Simulation summary

| Compound | Space group | Case | Method | Remark | Result |
|---|---|---|---|---|---|
| NaPb | P4/mmm | - | DFT-PBE | - | density of states within about 0.2 eV of the Fermi level 0.478 states/eV per atom |
| Ru | - | - | TPSS | - | density of states within about 0.2 eV of the Fermi level 0.792 states/eV per atom; mean Fermi velocity 6.840 10⁵ m/s |
| ZrW2TiSi4 (zirconium tungsten titanium silicide) | Pmm2, No. 25 | +0.5% biaxial strain parallel to (100) | DFT-PBE | - | density of states within about 0.2 eV of the Fermi level 0.459 states/eV per atom; energy relative to the unstrained cell 0.762 meV/atom; mean in-plane stress, positive in tension 1.468 GPa |
| Na2Zn3GeAs4 | C222, No. 21 | - | MS2 | doubtful | density of states within about 0.2 eV of the Fermi level 0.110 states/eV per atom |
| Zn2Ga2Te5 (zinc gallium telluride) | P-3m1, No. 164 | - | PBE+D3(BJ) | - | density of states within about 0.2 eV of the Fermi level 0.415 states/eV per atom |
| Ti2NbCN2 | I4mm | - | DFT-r2SCAN | - | density of states within about 0.2 eV of the Fermi level 0.305 states/eV per atom |
| Pt3NiAl4 | R3 | - | PW91 | doubtful | density of states within about 0.2 eV of the Fermi level 0.194 states/eV per atom |
| ReRu3 intermetallic | P63/mmc, No. 194 | - | DFT-PBE | - | density of states within about 0.2 eV of the Fermi level 0.673 states/eV per atom |
| Al | - | - | PW91 | - | density of states within about 0.2 eV of the Fermi level 0.390 states/eV per atom; mean Fermi velocity 15.03 10⁵ m/s |
| Nb3W2Mo2 intermetallic | Fmm2, No. 42 | - | DFT (LDA) | - | density of states within about 0.2 eV of the Fermi level 0.666 states/eV per atom |
| MnRuPtGa | F-43m | - | DFT-PBEsol | - | density of states within about 0.2 eV of the Fermi level 0.613 states/eV per atom; mean Fermi velocity 1.999 10⁵ m/s; spin polarisation near the Fermi level 90.87 %; largest spin moment on one atom 3.343 μB |
| PtNi3SiGe3 | Pm | -0.8% biaxial strain in the (001) plane | DFT-PBEsol | - | density of states within about 0.2 eV of the Fermi level 0.329 states/eV per atom; energy relative to the unstrained cell 1.532 meV/atom; mean in-plane stress, positive in tension -2.062 GPa |